DFT results

| Crystal | Space group | Case | Theory | Remark | Result | expt. |
|---|---|---|---|---|---|---|
| CaSmCoRuSi<sub>2</sub> | #129 | - | DFT-r2SCAN | 4f moments left out | maximum local magnetic moment 0.98 μ_B; saturation magnetization 0.13 T; modulus of the electron spin polarization P(E<sub>F</sub>) 25 %; FM stabilisation energy against the most favourable competing order 4 meV per magnetic atom | - |
| Sc<sub>5</sub>Ge<sub>2</sub> | #72 | - | DFT-r2SCAN | the magnetic order is undecided | maximum local magnetic moment 0.35 μ_B; saturation magnetization 0.00 T; modulus of the electron spin polarization P(E<sub>F</sub>) 0.00 %; FM stabilisation energy against the most favourable competing order -2 meV per magnetic atom | - |
| CsLaFe<sub>12</sub>O<sub>20</sub> | #196 | - | r2SCAN+U | - | formation energy from the elements -1.72 eV per atom | - |
| La<sub>4</sub>CuO<sub>7</sub> | #12 | - | DFT-HSE06 | - | maximum local magnetic moment 0.64 μ_B; saturation magnetization 0.00 T | - |
| Ba2NbMoO6 | I41/amd | - | DFT-r2SCAN | - | B<sub>0</sub> 168 GPa | - |
| Ti<sub>3</sub>Ta<sub>3</sub>Mn<sub>6</sub>Ge<sub>5</sub>Si | #189 | double counting: fixed, bands: r2scan, kelvin: 600 | r2SCAN+DMFT at 600 K with a fixed double counting, paramagnetic | - | DMFT bandgap E<sub>g</sub> in the PM phase 0.0 eV; largest long-lived local moment of the paramagnet along a single axis from dynamical mean-field theory 0.79 μ_B; max. local √⟨m_z²⟩ (DMFT) 2.13 μ_B | - |
| ordered Mg<sub>0.5</sub>Zn<sub>0.5</sub>O | #156 | - | DFT-r2SCAN | - | formation energy from the elements -2.25 eV per atom | - |
| AuWSiTe<sub>3</sub> | #2 | NM calculation | r2SCAN+rVV10 | - | average volume per atom 26.6 Å^3/atom | - |
| BeCN<sub>2</sub> | #7 | - | DFT-HSE06 | - | theoretical band-gap energy 3.04 eV | - |
| Ag<sub>2</sub>Be<sub>2</sub>SnS<sub>5</sub> | #4 | - | r2SCAN+rVV10 | - | average volume per atom 19.4 Å^3/atom | - |
| FeB | Cmcm | - | DFT-r2SCAN | - | shear modulus G 180 GPa; Young's modulus of elasticity 437 GPa | FeB (Pnma): Young's modulus 343.23 GPa (293 K) |
| Ba<sub>3</sub>SrHf<sub>2</sub>Re<sub>2</sub>O<sub>12</sub> | #224 | - | DFT-r2SCAN | - | magnetic moment per atom 0.00 μB/atom | - |
| Cs4KS5 | Cm | - | DFT-HSE06 | - | theoretical band-gap energy 2.58 eV | - |
| Li2BeGeO4 | I-4 | - | DFT-r2SCAN | - | shear modulus G 65 GPa; Young's modulus of elasticity 163 GPa | - |
| Ca<sub>2</sub>MgCdAs<sub>2</sub>I<sub>2</sub> | #156 | - | DFT-HSE06 | - | magnetic moment per atom 0.00 μB/atom | - |
| GaGe<sub>3</sub>N<sub>5</sub> | #62 | - | DFT-r2SCAN | - | theoretical minimum direct band gap 1.93 eV | - |
| Fe3Co3Si2 | R3m | - | r2SCAN+DMFT at 600 K with a fixed double counting, paramagnetic | - | DMFT bandgap E<sub>g</sub> in the PM phase 0.0 eV; max. local √⟨m_z²⟩ (DMFT) 2.69 μ_B; largest long-lived local moment of the paramagnet along a single axis from dynamical mean-field theory 2.46 μ_B | - |
| Y2NiSnSe6 | Pnma | - | r2SCAN+rVV10 | - | maximum local magnetic moment 0.60 μ_B; saturation magnetization 0.00 T; modulus of the electron spin polarization P(E<sub>F</sub>) 0.00 %; FM stabilisation energy against the most favourable competing order -10 meV per magnetic atom | - |
| F8SeSi | I-4 | - | r2SCAN+rVV10 | - | formation energy from the elements -2.57 eV per atom | - |
| Sr<sub>3</sub>SnOSe<sub>4</sub> | #62 | - | DFT-r2SCAN | - | formation energy from the elements -1.82 eV per atom | - |
| K<sub>5</sub>Ba<sub>3</sub>Nb<sub>4</sub>Mo<sub>4</sub>O<sub>24</sub> | #5 | - | DFT-r2SCAN | the magnetic order is undecided | maximum local magnetic moment 0.61 μ_B; saturation magnetization 0.00 T; modulus of the electron spin polarization P(E<sub>F</sub>) 0.00 %; FM stabilisation energy against the most favourable competing order -27 meV per magnetic atom | - |
| ScVSi4 | Amm2 | - | DFT-r2SCAN | - | average volume per atom 14.8 Å^3/atom | - |
| CoPd<sub>2</sub>Te<sub>2</sub> | #72 | - | DFT-PBEsol | - | formation energy from the elements -0.32 eV per atom | - |
| YMgAuO3 | P3m1 | - | DFT-r2SCAN | - | density 6.69 g/cm3; energy relative to competing phases 94 meV per atom; cohesive energy 5.53 eV per atom | - |